Simulation summary

Q: What does r²SCAN give for a (100)-oriented surface of TaVN (P4/nmm, No. 129) (film thickness 4.6 Å)?
A: The work function is 3.91 eV.

Task: estimate the PBE+D3(BJ) result for a neutral O-site vacancy (V_O) (site 2 of 2) in barium dioxide (Pnma, No. 62) (24-atom supercell, O-rich conditions) (remark: doubtful: it includes the strain energy of another functional's geometry).
Answer: E_form 0.70 eV

When TiS (P63/mmc) is measured, the formation enthalpy is -65 kcal/mol, or -1.41 eV/atom (298 K).
Task: estimate the PBE+rVV10L result for NiAs-type titanium(II) sulfide (remark: doubtful: it includes the strain energy of another functional's geometry).
Answer: ΔHf -1.54 eV atom⁻¹

Q: What does MACE-MPA-0 (machine-learned potential) give for As2Sb2S3Te3 (C2/m)?
A: The ΔHf is -0.09 eV atom⁻¹.

In experiments on Co2B (I4/mcm), the band gap is 0 eV (a metal, no gap).
Task: estimate the revPBE result for dicobalt boride (I4/mcm, No. 140).
Answer: calculated band gap 0.00 eV

Q: What does PBE+D3(BJ) give for a sheet of Sb4SeS5 (Cm) (3 layers) (remark: doubtful)?
A: The valence band maximum below the vacuum level is 5.06 eV.

Q: What does GGA-PBEsol give for a (010)-oriented surface of titanium monosilicide (Cmmm, No. 65) (film thickness 4.1 Å)?
A: The work function is 3.69 eV.

Q: What does LDA give for ZnCdS2 (P-4m2, No. 115)?
A: The volume per atom is 21.2 Å^3/atom.

Task: estimate the GFN1-xTB (tight binding) result for Sn7Si (I-42m) (remark: doubtful: this method may have relaxed the cell to another structure than the given one).
Answer: volume per atom 21.1 Å^3/atom

Task: estimate the MACE-MPA-0 (machine-learned potential) result for a (100)-oriented surface of RbHg2 (Imma, No. 74) (film thickness 8.0 Å).
Answer: surface energy 0.18 J/m2

Task: estimate the r²SCAN result for GaAl3SbAs3 (Pm, No. 6).
Answer: electron effective mass 0.12 m_0

Task: estimate the GGA-PBE result for SnGe (Pmma, No. 51).
Answer: volume per atom 30.1 Å^3/atom

Q: What does r²SCAN give for AlIn3Ga2As6 (P1)?
A: The hole effective mass mh* harmonically averaged over directions is 0.111 m_0 and the enthalpy of mixing ΔH_mix from the Imm2 end members In2GaAs3 and Al2GaAs3 is 4.104 meV atom⁻¹.

Q: What does GGA-PBEsol give for a (11-20)-oriented surface of hexagonal-diamond germanium (P63/mmc, No. 194) (12.0 Å thick hydrogen-passivated film)?
A: The valence band maximum below the vacuum level is 4.34 eV.

Q: What does HSE06@PBE give for a 2D sheet of GST-124 (remark: doubtful: the step to a band edge, which was taken from another method's bands, may not hold here)?
A: The calculated largest energy gap near the Fermi level is 0.639 eV and the calculated HOMO-LUMO gap is 0.639 eV.

Task: estimate the optB86b-vdW result for a sheet of Sn3SiS8.
Answer: valence band maximum below the vacuum level 6.68 eV

Task: estimate the RPBE result for Fe5Co2Ni3 (P2/m, No. 10).
Answer: electronic density of states near the Fermi level (within about 0.4 eV) 0.964 states/eV per atom, spin polarisation near the Fermi level -32.67 % and largest local magnetic moment (spin contribution) 2.538 μB

Q: What does HSE06@PBE give for a (100)-oriented surface of K2MgCl4 (I4/mmm, No. 139) (film thickness 12.3 Å)?
A: The valence band maximum below the vacuum level is 7.22 eV.

Task: estimate the GGA-PBEsol result for a neutral Br vacancy in K2BrCl (P4/mmm) (32-atom cell, from the pure elements).
Answer: E_form 4.21 eV

Q: What does PBE+D3(BJ) give for a 2D sheet of TaSnTe4 (P2/m, No. 10) (1-layer)?
A: The cleavage energy is 0.50 J/m2.

Task: estimate the rSCAN result for Ag substituting for Li in LiPdAl2 (Fm-3m) (1 in 8) (remark: doubtful).
Answer: ΔE_sub 1.13 eV

Task: estimate the LDA+U result for SnPbZrTiO6 (Pmm2) (remark: doubtful: it relaxed to a cell whose proportions differ from the given one's by over 8%).
Answer: electron effective mass 0.30 m_0

Task: estimate the SevenNet-l3i5 (machine-learned potential) result for AlIn5As4Sb2 (C222, No. 21).
Answer: aggregate compressional wave velocity VP 3.723 km/s, transverse sound velocity vt of the polycrystalline aggregate 1.903 km/s and Debye temperature from elastic wave velocities 202.7 K

Q: What does GGA-PBEsol give for a (10-10)-oriented surface of MoRe (R-3m, No. 166) (film thickness 4.8 Å)?
A: The work function is 4.23 eV.

Q: What does GGA-PBE give for Si-site Sb (Sb_Si) in orthorhombic platinum monosilicide (with 25% antimony)?
A: The electronic density of states near the Fermi level (within about 0.4 eV) is 0.307 states/eV per atom.

Q: What does LDA give for the (100) surface of ZrVSi (P4/nmm) (9.2 Å film)?
A: The electronic density of states near the Fermi level (within about 0.2 eV) is 0.897 states/eV per atom.

In the lab, Nb (Im-3m) shows a = 3.3 Å (293 K, X-ray diffraction) and a density of 8.57 g/cm³ (at STP).
Task: estimate the GGA-PBE result for body-centered cubic niobium metal.
Answer: length of lattice vector a 3.306 Å, density 8.538 g/cm3, average nearest-neighbor distance ⟨dNN⟩ 2.863 Å and average distance between Nb and its 8 nearest neighbours 2.863 Å

Q: What does PBE+D3(BJ) give for a 2D sheet of Zr2Se3S (Cm, No. 8) (2-layer)?
A: The valence band maximum below the vacuum level is 5.62 eV.

Task: estimate the GGA-PBEsol result for SnSiGe2 (R3m, No. 160).
Answer: volume per atom 24.8 Å^3/atom

Task: estimate the LDA result for Ta substituting for W (site 2 of 4) in W4Re3 (I4mm) (12.5% Ta).
Answer: electronic density of states near the Fermi level (within about 0.4 eV) 0.768 states/eV per atom

Q: What does PET-OMAD-S (machine-learned potential) give for Ca2AuN (Cmcm)?
A: The G_Hill is 34.88 GPa, the aggregate Young's modulus Y (VRH) is 88.12 GPa, the Voigt-Reuss-Hill Poisson ratio ν_VRH is 0.263, the aggregate compressional wave velocity VP is 4.141 km/s, the transverse sound velocity vt of the polycrystalline aggregate is 2.347 km/s and the Debye temperature from elastic wave velocities is 290.8 K.

Task: estimate the PBE+D3 result for a neutral Au-site vacancy (V_Au) in B2 MgAu (32-atom simulation cell).
Answer: electronic density of states near the Fermi level (within about 0.4 eV) 0.272 states/eV per atom